First-principles data

crystal; symmetry; system; method; result
CsLuMo2O8; P-3m1; -; HSE; computed band gap Eg 5.73 eV
HgPtF6; C2/m; -; HSE; computed minimum direct band gap 3.71 eV
CoMnF8; P-1; element: Li; r²SCAN; "mean binding energy of lithium in the interstices 5.96 eV/atom; average lithium insertion voltage 5.96 V; volume increase of the Li-filled structure relative to the unfilled host 5.9 %; lithium uptake in atoms per formula unit 1; ΔE vs. competing phases (Li-filled host) 60 meV per atom"
CoFeO2(OH)2; Fdd2; -; r²SCAN+U; crystallographic density Dx 4.64 g/cc